{"formula": "TeP₂O₆F₂", "sg": "P-3, no. 147", "case": "-0.5% biaxial strain in the (0001) plane", "xc": "r2SCAN+D3(BJ)", "lowest optical phonon at the zone centre (negative if imaginary) [cm⁻¹]": -39.27}
{"formula": "SnCsH", "sg": "Ama2, no. 40", "case": "+1.5% shear strain between [010] and [100]", "xc": "DFT-LDA", "lowest optical phonon at the zone centre (negative if imaginary) [cm⁻¹]": 44.50}
{"formula": "SnSrNa₂Br₆", "sg": "R3, no. 146", "xc": "HSE06 hybrid DFT", "lowest optical phonon at the zone centre (negative if imaginary) [cm⁻¹]": 46.98}
{"formula": "ordered PbS₀.₆Se₀.₄", "sg": "R-3m, no. 166", "xc": "SevenNet-l3i5 (machine-learned potential)", "lowest optical phonon at the zone centre (negative if imaginary) [cm⁻¹]": 21.07}
{"formula": "BiAl₂SbTe₄", "sg": "P2/m, no. 10", "case": "at 2 GPa", "xc": "GGA-PBEsol", "lowest optical phonon at the zone centre (negative if imaginary) [cm⁻¹]": -35.82}
{"formula": "Hf₂CN₄", "sg": "P-3m1, no. 164", "xc": "GGA-PBEsol", "lowest optical phonon at the zone centre (negative if imaginary) [cm⁻¹]": 113.7, "mean electronic relative permittivity": 6.582, "long-wavelength refractive index (mean over directions)": 2.565, "birefringence (extraordinary less ordinary index)": 0.379}
{"formula": "ordered Sn₀.₃₇₅Si₀.₆₂₅", "sg": "R3m, no. 160", "case": "at 8 GPa", "xc": "MACE-MPA-0 (machine-learned potential)", "lowest optical phonon at the zone centre (negative if imaginary) [cm⁻¹]": 43.89}
{"formula": "PdZr₂N", "sg": "R-3m, no. 166", "xc": "PET-OMat-S (machine-learned potential)", "lowest optical phonon at the zone centre (negative if imaginary) [cm⁻¹]": 70.49}
{"formula": "AgGeSb", "sg": "P2₁3, no. 198", "xc": "r2SCAN meta-GGA", "lowest optical phonon at the zone centre (negative if imaginary) [cm⁻¹]": 23.22}
{"formula": "Pd7Cd", "sg": "Fm-3m", "case": "-1.2% uniaxial strain along [110]", "xc": "MACE-MPA-0 (machine-learned potential)", "lowest optical phonon at the zone centre (negative if imaginary) [cm⁻¹]": 85.93}
{"formula": "W₅Mo₄", "sg": "P-3m1, no. 164", "case": "+3% shear strain between [1-100] and [0001]", "xc": "GGA-PBEsol", "lowest optical phonon at the zone centre (negative if imaginary) [cm⁻¹]": 115.4}
{"formula": "AgYSr₂F₈", "sg": "I4/mmm, no. 139", "xc": "PET-MAD-S 1.6+D3(BJ) (machine-learned potential)", "lowest optical phonon at the zone centre (negative if imaginary) [cm⁻¹]": 87.06}